monoclinic C11H21NO4 (space group P21, no. 4)
functional: r²SCAN+rVV10
CB effective mass me* at 15° from the a* direction: 1.2 m0
electron effective mass along the b axis: 2.1 m0
electron effective mass at 15° from the c axis: 2.2 m0

monoclinic C7H18N2O6 (space group P21, no. 4)
functional: r²SCAN+rVV10
electron effective mass at 4° from the c axis: 27 m0
electron effective mass along the b axis: 45 m0

Cs3KTe4 (space group Immm)
functional: r²SCAN+rVV10
electron effective mass along the b axis: 0.14 m0
effective electron mass in the a direction: 2.2 m0

TlNiF6 (space group P-1)
functional: r²SCAN+U
me* at 4° from [10−1]: 3.5 m0
me* at 13° from [110]: 5.9 m0
me* at 24° from [1−11]: 15 m0

triclinic V9S8 (space group P1, no. 1)
functional: r²SCAN
electron effective mass me* at 23° from the (001) normal: 3.5 m0
effective electron mass at 22° to the a direction: 5.6 m0

NH4CoPO4·H2O (space group Pnma)
functional: r²SCAN+U+rVV10
electron effective mass along the b axis: 11 m0

RbKNaBi (space group P63mc)
functional: r²SCAN+rVV10
effective mass of electrons in the (001) plane: 0.10 m0
effective mass of electrons along the crystallographic c axis: 0.14 m0

triclinic Na3H5Se4O16 (space group P-1, no. 2)
functional: r²SCAN
me* at 25° from [111]: 0.60 m0
effective electron mass at 14° to the a direction: 0.67 m0
me* at 7° from [01−1]: 0.70 m0

SrMoO3(SeO3) (space group P-1)
functional: r²SCAN
electron effective mass along the b axis: 0.82 m0

rhombohedral Cs4La3SmSe8 (space group R-3m, no. 166)
functional: r²SCAN+rVV10
effective mass of electrons in the (001) plane: 0.59 m0
effective mass of electrons along the crystallographic c axis: 0.67 m0

orthorhombic MnF4 (space group Cmce, no. 64)
functional: r²SCAN+U+rVV10
effective mass of electrons along the crystallographic c axis: 1.7 m0
effective electron mass in the a direction: 1.7 m0

tetragonal Rb2NaTiOF5 (space group I4mm, no. 107)
functional: r²SCAN
effective mass of electrons in the (001) plane: 16 m0

hexagonal K4Na2BiAs (space group P-6m2, no. 187)
functional: r²SCAN+rVV10
effective mass of electrons in the (001) plane: 0.12 m0
effective mass of electrons along the crystallographic c axis: 0.16 m0

rhombohedral Cs2Rb2ZnBi2 (space group R-3m, no. 166)
functional: r²SCAN+rVV10
effective mass of electrons in the (001) plane: 0.24 m0
effective mass of electrons along the crystallographic c axis: 0.26 m0

tetragonal LiInBr4 (space group P-42c, no. 112)
functional: r²SCAN+rVV10
effective mass of electrons in the (001) plane: 0.48 m0
effective mass of electrons along the crystallographic c axis: 0.63 m0

triclinic Bi7Ta3O18 (space group P1, no. 1)
functional: r²SCAN
CB effective mass me* at 4° from the a* direction: 0.67 m0
electron effective mass me* at 9° from the (001) normal: 0.90 m0
electron effective mass along the b axis: 1.7 m0

trigonal Sr2SF2 (space group P-3m1, no. 164)
functional: r²SCAN
effective mass of electrons in the (001) plane: 0.65 m0
effective mass of electrons along the crystallographic c axis: 0.43 m0

Y2MgVO6 (space group R-3)
functional: r²SCAN+U
effective mass of electrons in the (001) plane: 7.8 m0
effective mass of electrons along the crystallographic c axis: 3.6 m0

trigonal LiTlTcCl6 (space group P-31c, no. 163)
functional: r²SCAN+rVV10
effective mass of electrons in the (001) plane: 7.9 m0
effective mass of electrons along the crystallographic c axis: 8.8 m0

monoclinic CrPSe2S2 (space group C2/m, no. 12)
functional: r²SCAN+rVV10
electron effective mass along the b axis: 0.48 m0
CB effective mass me* at 2° from the a* direction: 0.73 m0
electron effective mass at 2° from the c axis: 3.7 m0

rhombohedral Rb3Pr3ZrS8 (space group R-3m, no. 166)
functional: r²SCAN+rVV10
effective mass of electrons in the (001) plane: 0.52 m0
effective mass of electrons along the crystallographic c axis: 1.7 m0

paraelectric LiNbO3 (space group R-3c)
functional: r²SCAN
effective mass of electrons in the (001) plane: 0.76 m0
effective mass of electrons along the crystallographic c axis: 0.51 m0

BaTb2ZnO5 (space group Pnma)
functional: r²SCAN
electron effective mass along the b axis: 0.73 m0
effective mass of electrons along the crystallographic c axis: 0.94 m0
effective electron mass in the a direction: 2.1 m0

trigonal KNpPuCl6 (space group P-31c, no. 163)
functional: r²SCAN+rVV10
effective mass of electrons in the (001) plane: 14 m0

CaMg14FeO16 (space group P4/mmm)
functional: r²SCAN+U
effective mass of electrons along the crystallographic c axis: 29 m0

Au2O(SeO3)2 (space group Pba2)
functional: r²SCAN+rVV10
electron effective mass along the b axis: 0.68 m0
effective electron mass in the a direction: 1.2 m0
effective mass of electrons along the crystallographic c axis: 2.2 m0

rhombohedral Mg2GaVO6 (space group R3, no. 146)
functional: r²SCAN
effective mass of electrons in the (001) plane: 2.2 m0
effective mass of electrons along the crystallographic c axis: 4.5 m0

monoclinic KBaTaS4 (space group P21/m, no. 11)
functional: r²SCAN+rVV10
electron effective mass along the b axis: 0.70 m0
electron effective mass at 8° from the c axis: 1.4 m0
CB effective mass me* at 8° from the a* direction: 4.4 m0

Rb5H4At (space group C2/m)
functional: r²SCAN+rVV10
me* at 6° from [101]: 0.91 m0
electron effective mass along the b axis: 1.3 m0
me* at 5° from [10−1]: 1.5 m0

AlPS4 (space group P21/c)
functional: r²SCAN+rVV10
electron effective mass along the b axis: 0.68 m0
electron effective mass at 5° from the c axis: 0.71 m0
CB effective mass me* at 5° from the a* direction: 4.5 m0

AgSeO4 (space group P-1)
functional: r²SCAN
me* at 20° from [11−1]: 1.5 m0
CB effective mass me* at 29° from the a* direction: 19 m0

trigonal ordered Rb1.5K0.5CdH4 (space group P-3m1, no. 164)
functional: r²SCAN
effective mass of electrons in the (001) plane: 0.54 m0
effective mass of electrons along the crystallographic c axis: 0.56 m0